| crystal | theory | remark | result |
|---|---|---|---|
| In$_{0.07}$Ge$_{0.23}$Se$_{0.3}$S$_{0.4}$ glass | r²SCAN with HSE06's shift | a learned potential made the glass; this method failed a lab check: Tauc gap, between like materials | calculated Tauc gap 2.048 eV |
| Ge$_{0.13}$Sb$_{0.14}$Te$_{0.73}$ glass | r²SCAN with HSE06's shift | a learned potential made the glass; this method failed a lab check: Tauc gap, between like materials | calculated Tauc gap 0.518 eV |
| Y$_{0.4}$Sc$_{0.29}$La$_{0.17}$Zr$_{0.14}$O$_{1.57}$ glass | r²SCAN with HSE06's shift | a learned potential made the glass | calculated Tauc gap 5.349 eV; RI at 633 nm 2.060 |
| amorphous Ge11Se89 | r²SCAN with HSE06's shift | a learned potential made the glass; this method failed a lab check: Tauc gap, between like materials | calculated Tauc gap 1.613 eV |